DFT results

rhombohedral Pt₃MnCa₂ in No. 166 / DFT-r2SCAN / platinum electric field gradient (Vzz) -27.3 ×10²¹ V/m² / asymmetry parameter η of the Pt EFG tensor 0.85
tetragonal Zn₈Ir₄Mg in No. 139 / DFT-r2SCAN / iridium electric field gradient (Vzz) -30.8 ×10²¹ V/m² / asymmetry parameter η of the Ir EFG tensor 0.22
orthorhombic IrF₄ in No. 64 / r2SCAN+rVV10 / iridium electric field gradient (Vzz) 40.3 ×10²¹ V/m² / asymmetry parameter η of the Ir EFG tensor 0.49 / absolute value of the nuclear quadrupole coupling constant of iridium 794 MHz / highest NQR transition frequency for Ir 413 MHz
monoclinic Sn₇Au₂Ca₆ in No. 12 / DFT-r2SCAN / gold electric field gradient (Vzz) -14.0 ×10²¹ V/m² / asymmetry parameter η of the Au EFG tensor 0.62 / absolute value of the nuclear quadrupole coupling constant of gold 185 MHz / highest NQR transition frequency for Au 98.4 MHz
tetragonal Zn₂Au₂Y in No. 139 / DFT-r2SCAN / gold electric field gradient (Vzz) -21.6 ×10²¹ V/m² / asymmetry parameter η of the Au EFG tensor 0.00 / absolute value of the nuclear quadrupole coupling constant of gold 286 MHz / highest NQR transition frequency for Au 143 MHz
tetragonal Al₄AuAg₃Ca₂ in No. 115 / DFT-r2SCAN / gold electric field gradient (Vzz) 2.22 ×10²¹ V/m² / asymmetry parameter η of the Au EFG tensor 0.00
rhombohedral BiAu₂Te in No. 166 / r2SCAN+rVV10 / gold electric field gradient (Vzz) 1.83 ×10²¹ V/m² / asymmetry parameter η of the Au EFG tensor 0.00 / absolute value of the nuclear quadrupole coupling constant of gold 24.3 MHz / highest NQR transition frequency for Au 12.1 MHz
monoclinic IrNi₂Y₂ in No. 15 / DFT-r2SCAN / iridium electric field gradient (Vzz) -15.2 ×10²¹ V/m² / asymmetry parameter η of the Ir EFG tensor 0.12 / absolute value of the nuclear quadrupole coupling constant of iridium 300 MHz / highest NQR transition frequency for Ir 151 MHz
Sc3Au2In2 in Cmmm / DFT-r2SCAN / gold electric field gradient (Vzz) 35.4 ×10²¹ V/m² / asymmetry parameter η of the Au EFG tensor 0.13 / absolute value of the nuclear quadrupole coupling constant of gold 468 MHz / highest NQR transition frequency for Au 235 MHz
orthorhombic Au₂CsAsSe₄ in No. 23 / r2SCAN+rVV10 / gold electric field gradient (Vzz) -43.2 ×10²¹ V/m² / asymmetry parameter η of the Au EFG tensor 0.28
orthorhombic IrCo₅ in No. 59 / DFT-r2SCAN / iridium electric field gradient (Vzz) -2.68 ×10²¹ V/m² / asymmetry parameter η of the Ir EFG tensor 0.67 / absolute value of the nuclear quadrupole coupling constant of iridium 52.8 MHz / highest NQR transition frequency for Ir 28.3 MHz
rhombohedral Ir₃Ni in No. 166 / DFT-r2SCAN / nickel electric field gradient (Vzz) 0.56 ×10²¹ V/m² / absolute value of the nuclear quadrupole coupling constant of nickel 2.17 MHz / highest NQR transition frequency for Ni 1.09 MHz
tetragonal AlAuCa in No. 129 / DFT-r2SCAN / gold electric field gradient (Vzz) 3.26 ×10²¹ V/m² / asymmetry parameter η of the Au EFG tensor 0.00
Y3AuZn3 in Imm2 / DFT-r2SCAN / gold electric field gradient (Vzz) 37.1 ×10²¹ V/m² / asymmetry parameter η of the Au EFG tensor 0.35 / absolute value of the nuclear quadrupole coupling constant of gold 491 MHz / highest NQR transition frequency for Au 250 MHz
Ca6Au2P in P21/c / DFT-r2SCAN / gold electric field gradient (Vzz) 15.9 ×10²¹ V/m² / asymmetry parameter η of the Au EFG tensor 0.50 / absolute value of the nuclear quadrupole coupling constant of gold 211 MHz / highest NQR transition frequency for Au 110 MHz
Ca2CuAuN in P21/m / DFT-r2SCAN / gold electric field gradient (Vzz) -31.7 ×10²¹ V/m² / asymmetry parameter η of the Au EFG tensor 0.45
tetragonal HfMgY₂ in No. 123 / DFT-r2SCAN / hafnium electric field gradient (Vzz) 14.6 ×10²¹ V/m² / asymmetry parameter η of the Hf EFG tensor 0.00 / absolute value of the nuclear quadrupole coupling constant of hafnium 1190 MHz / highest NQR transition frequency for Hf 255 MHz
tetragonal PtMnCaGe₂ in No. 119 / DFT-r2SCAN / platinum electric field gradient (Vzz) -2.65 ×10²¹ V/m² / asymmetry parameter η of the Pt EFG tensor 0.81
V2RuPt2 in C2/m / DFT-r2SCAN / platinum electric field gradient (Vzz) -4.59 ×10²¹ V/m² / asymmetry parameter η of the Pt EFG tensor 0.41
monoclinic HgBaRb₂Cl₆ in No. 14 / r2SCAN+rVV10 / mercury electric field gradient (Vzz) 4.49 ×10²¹ V/m² / asymmetry parameter η of the Hg EFG tensor 0.43 / absolute value of the nuclear quadrupole coupling constant of mercury 42.0 MHz / highest NQR transition frequency for Hg 21.7 MHz
U2OsAl3 in P63/mmc / DFT-r2SCAN / osmium electric field gradient (Vzz) 8.18 ×10²¹ V/m² / asymmetry parameter η of the Os EFG tensor 0.00 / absolute value of the nuclear quadrupole coupling constant of osmium 170 MHz / highest NQR transition frequency for Os 85.0 MHz
orthorhombic ZnPtLa in No. 62 / DFT-r2SCAN / platinum electric field gradient (Vzz) 31.3 ×10²¹ V/m² / asymmetry parameter η of the Pt EFG tensor 0.53
RhAu2Zn in P4/mmm / DFT-r2SCAN / gold electric field gradient (Vzz) 12.2 ×10²¹ V/m² / asymmetry parameter η of the Au EFG tensor 0.63 / absolute value of the nuclear quadrupole coupling constant of gold 162 MHz / highest NQR transition frequency for Au 85.9 MHz
monoclinic SnAu₂Pd₈ in No. 12 / DFT-r2SCAN / gold electric field gradient (Vzz) 0.86 ×10²¹ V/m² / asymmetry parameter η of the Au EFG tensor 0.85 / absolute value of the nuclear quadrupole coupling constant of gold 11.3 MHz / highest NQR transition frequency for Au 6.31 MHz